DFT results

[HSE06] BaCr2Se4 (space group Pmmn): computed band gap Eg = 1.74 eV
[r2SCAN] PPtS2Y4 (space group P2/m): computed band gap Eg = 0.00 eV
[HSE06] NaLiCoCl4 (space group C2): computed band gap Eg = 4.50 eV
[HSE06] Na2CdF4 (space group Pbam): computed band gap Eg = 6.09 eV
[HSE06] CuFLaP (space group P4/nmm): computed band gap Eg = 0.00 eV
[HSE06] As2HgSn (space group I-42d): computed band gap Eg = 0.00 eV
[r2SCAN] IrNd3O7 (space group Pm) (remark: 4f levels left out): computed band gap Eg = 0.24 eV
[HSE06] LiMg3(PO4)(P2O7) (space group Pnma): computed band gap Eg = 7.47 eV